Calculated properties

With r²SCAN, we obtain for a (11-20)-oriented ordered Cd0.2Hg0.2Zn0.6S surface (R3m, No. 160) (5.9 Å film) an electron affinity χ of 4.0 eV.
Calculations on a (11-20)-oriented ordered Mg0.5Cd0.5S surface (P3m1, No. 156) (10.2 Å film) with r²SCAN yield an electron affinity χ of 3.6 eV.
Calculations on a free-standing 2D crystal of InTe with DFT-LDA yield an electron affinity χ of 3.9 eV.
With PBE+D3(BJ), we obtain for a (11-20)-oriented As2Ga2InP surface (P3m1, No. 156) (8.1 Å film) an electron affinity χ of 3.9 eV.
Calculations on neutral antisite P on the As sublattice (PAs) (site 2 of 3) in a sheet of ordered SiAs0.5P0.5 (36-atom cell) with HSE03 (remark: doubtful) yield an electron affinity χ of 3.7 eV.
Calculations on a (110)-oriented half-Heusler AuScSn surface (4.5 Å film) with GGA-PBEsol yield an electron affinity χ of 3.8 eV.
Calculations on a (11-20)-oriented ordered HgSe0.5Te0.5 surface (P3m1, No. 156) (4.4 Å film) with HSEsol yield an electron affinity χ of 3.5 eV.
With PBE+D3(BJ), we obtain for a free-standing 2D crystal of PtSe4Sn (C2/m, No. 12) (1 layer) an electron affinity χ of 4.6 eV.
Calculations on the (100) surface of Ga3As2P (I-4m2) (6.0 Å film) with r²SCAN yield an electron affinity χ of 4.8 eV.
With r²SCAN, we obtain for a (010)-oriented BiGe2SbTe5 surface (Cm, No. 8) (9.1 Å film) an electron affinity χ of 4.5 eV.
Calculations on a (11-20)-oriented AlAs2Ga2P surface (P3m1, No. 156) (4.0 Å film) with PBE+D3(BJ) yield an electron affinity χ of 3.7 eV.
With HSE03, we obtain for a (100)-oriented Al2AsGaSb2 surface (Imm2, No. 44) (8.5 Å film) an electron affinity χ of 3.9 eV.
With optB86b-vdW, we obtain for a sheet of SnSSe (P63mc) (4 layers) (remark: doubtful) an electron affinity χ of 6.0 eV.
Calculations on a (11-20)-oriented Cd2MgSeTe2 surface (P3m1, No. 156) (4.5 Å film) with HSE06@PBE yield an electron affinity χ of 3.3 eV.
Calculations on a (11-20)-oriented PbSSeSn surface (R3m, No. 160) (8.4 Å film) with rVV10 yield an electron affinity χ of 3.7 eV.
Calculations on the (010) surface of beta-Ag2Te (P21/c) (6.8 Å film) with GGA-PBE yield an electron affinity χ of 4.0 eV.
Measurements on CdTe (cubic, F-43m) find an electron affinity of 4.4 eV. With r2SCAN+D4, we obtain for a (110)-oriented cubic CdTe surface (14.0 Å film) an electron affinity χ of 3.9 eV.
Calculations on a (10-10)-oriented MgTe surface (P63mc, No. 186) (4.0 Å film) with GGA-PBE yield an electron affinity χ of 3.0 eV.
Calculations on a (010)-oriented C2Ca-II surface (8.2 Å film) with HSE06@PBE yield an electron affinity χ of 2.8 eV.
With optB88-vdW, we obtain for a free-standing 2D crystal of MoSeTe (Pm, No. 6) (1 layer) (remark: doubtful) an electron affinity χ of 5.0 eV.
In experiments on O2Ti (rutile, P42/mnm), the electron affinity is 3.9 eV (approximate). Calculations on a (100)-oriented rutile O2Ti surface (P42/mnm, No. 136) (4.6 Å film) with GGA-PBE yield an electron affinity χ of 4.7 eV.
As measured, Al2O3 (phase not stated) has an electron affinity of 1 eV. With GGA-PBEsol, we obtain for a (001)-oriented theta-Al2O3 surface (10.9 Å film) an electron affinity χ of 3.9 eV.
Calculations on a (001)-oriented anhydrite-type ClNaO4 surface (7.1 Å film) with GGA-PBEsol yield an electron affinity χ of 2.1 eV.
With PBEsol+D3(BJ), we obtain for a (11-20)-oriented CuPt-ordered In0.5Al0.5P surface (6.1 Å film) an electron affinity χ of 4.8 eV.